Computed values

1. the reaction CH3CH(CH3)NH2* → CH3CH(CH3)NH* + H* on Co/Si-terminated CoSi2(110): harmonic transition-state theory on RPBE//rev-vdW-DF2 log10 of the forward rate constant in s⁻¹ (200 °C) 3.3, log10 of the forward rate constant in s⁻¹ (300 °C) 4.9, log10 of the forward rate constant in s⁻¹ (400 °C) 6.1, log10 of the backward rate constant in s⁻¹ (300 °C, per site at unit coverages) 3.2, log10 of the reaction probability per collision from the gas (300 °C) -8.0